r²SCAN+D3(BJ) predicts that the (010) facet of indium antimonide [Pmmn, No. 59] (15.2 Å slab) (remark: doubtful: it includes the strain energy of another functional's geometry) has a γ_surf of 0.52 J/m2.

r2SCAN predicts that a Cl-for-P substitution (site 3 of 3) in strontium copper phosphide (Sr2Cu6P5) [Fmmm, No. 69] (1 out of 10) has a density of electronic states g(E) within roughly 0.4 eV on either side of the Fermi level of 0.271 states/eV per atom.

vdW-DF-C09 gives an ultrathin sheet of GeBi2Se2Te2 [R3m, No. 160] (1 ML) an E_form of -0.19 eV per atom.

PBEsol gives a Cl-for-Br substitution in potassium hexabromoosmate [Fm-3m, No. 225] (1 out of 24) a lattice constant a of 10.19 Å, an average nearest-neighbor distance at the doped site of 2.334 Å and a volume change per atom of -0.482 %.

LDA gives vanadium disulfide [P-3m1, No. 164] (remark: doubtful: it includes the strain energy of another functional's geometry) an E_form of -1.07 eV per atom.

PBEsol gives the (11-20) facet of zirconium titanium nitride (ZrTiN2) [R-3m, No. 166] (9.3 Å slab) a vacuum work function of 2.78 eV.

PET-OMat-S (machine-learned potential) gives an Al-for-Li substitution in Li-Mg-Ga compound LiMg2Ga [Fm-3m, No. 225] (1 out of 8) an energy of substitution of 0.76 eV.

LDA predicts that the (101) surface of Bi2O2Se [I4/mmm] (7.3 Å film) has a ⟨d_NN⟩ of 2.304 Å, a z_max − z_min of the slab's atomic positions of 5.769 Å and a shortest nearest-neighbor distance of 2.145 Å.

PBEsol gives the (010) facet of cotunnite (lead(II) chloride) [Pnma, No. 62] (6.7 Å slab) a calculated band gap of 2.70 eV. Experiment gives bulk PbCl2 (orthorhombic, Pnma) a band gap of 4.88 eV (298 K).

PBE gives the neutral Ge vacancy (site 5 of 6) in SiGe [Cm, No. 8] (supercell of 36 atoms, under germanium-rich conditions) a defect formation enthalpy ΔH_f of 3.41 eV.

r2SCAN predicts that hafnium zirconium tin sulfide (Hf3ZrSn4S16) [P2/m, No. 10] has a crystal density of 4.737 g/cm^3, a ⟨d_NN⟩ of 2.551 Å, a lattice constant a of 7.324 Å, a b lattice parameter of 7.346 Å, a c-axis lattice parameter of 10.52 Å and an angle between the a and c axes of the conventional cell of 90.22 degrees.

EAM (force field) predicts that the (010) facet of Ti-W-Al compound TiWAl4 [Amm2, No. 38] (9.6 Å slab) has a γ_surf of 1.17 J/m2.

HSE06 gives YScTaNbO8 [P2, No. 3] a calculated band gap of 5.22 eV.

PW91 predicts that the (11-20) facet of Zn2SeTe [P3m1, No. 156] (6.2 Å slab) has a calculated smallest valence-to-conduction band gap at the same k-point of 2.221 eV. Measurements on bulk ZnSe0.5Te0.5 (alloy, F-43m) find a band gap of 2.3 eV.

PBE predicts that BaSrSnTiO6 [Pmm2, No. 25] has a mean atomic volume of 13.6 Å3/atom.

PBE gives the (100) surface of TaNO [C2/m] (12.4 Å film) an E_vac − E_VBM of 6.86 eV.

PBE gives a (100) film of Mn2As (about 7 Å thick) a net magnetization of 1.72 μ_B/atom.

optB88-vdW predicts that neutral interstitial In in copper indium gallium telluride (Cu2InGaTe4) [I-4, No. 82] (pure-element reservoirs, 32-atom supercell) (remark: doubtful: it includes the strain energy of another functional's geometry) has a defect formation enthalpy ΔH_f of 2.00 eV.

LAK gives a neutral Li-on-Ag antisite in Li3Ag [Fm-3m] (32-atom cell) a density of electronic states g(E) within roughly 0.4 eV on either side of the Fermi level of 0.343 states/eV per atom.

rev-vdW-DF2 predicts that an ultrathin sheet of tungsten molybdenum oxide (WMoO6) [Amm2, No. 38] (2 monolayers) has an energy of cleavage of 0.30 J/m2.

LDA (VWN) predicts that an ultrathin sheet of hafnium vanadium telluride (HfVTe4) [P2/m, No. 10] (2 monolayers) has a density of electronic states g(E) within roughly 0.2 eV on either side of the Fermi level of 0.584 states/eV per atom, a spin polarization near E_F of 49.88 % and a maximum spin magnetic moment on a single atom of 1.225 μ_B.

PET-MAD-S 1.6+D3(BJ) (machine-learned potential) gives a sheet of ZnAl2P2I2 [Fmm2] (1 layer) an E_form of -0.42 eV per atom.

BLYP+D3 gives a Sn-for-As substitution (site 1 of 2) in sodium lithium gallium arsenide (Na2LiGaAs2) [Cmce, No. 64] (1 out of 8) (remark: doubtful: the moment doesn't fit the electron count, so bands are partly filled on this k-mesh) a net spin magnetisation per cell of 0.753 μ_B and a maximum spin magnetic moment on a single atom of 0.250 μ_B.

PBE0@PBE predicts that the (100) facet of dicesium trisulfide [Cmc2_1, No. 36] (7.6 Å slab) has a calculated band gap of 3.56 eV.